According to PBE, a film with its surfaces parallel to the (110) planes of YScN2 (about 10 Å thick ({100} on the underlying cubic axes)) has an ionization potential (IP) of 3.14 eV.

According to r2SCAN, Pb9Cd3SeS5Te6 in Cm, monoclinic has a reciprocal of the direction-averaged inverse hole effective mass of 0.394 m₀ and a ΔE_mix vs. R-3m Pb3CdSe2Te2 and R-3m Pb3CdS2Te2 of 0.957 meV/atom.

According to HSE06@PBE, a (0001)-oriented surface of alpha-aluminum(III) oxide in R-3c, rhombohedral (8.7 Å film) has an electron affinity (EA) of 1.48 eV. Experiment gives Al2O3 (amorphous) an electron affinity of 3 eV.

At the PBE level, a sheet of Ge2SeS shows a highest phonon frequency at q = 0 for the cell used in the calculation of 308.9 cm-1 and an enthalpy of mixing from the two-dimensional end members GeSe and GeS of the same structure type of 4.535 meV/atom.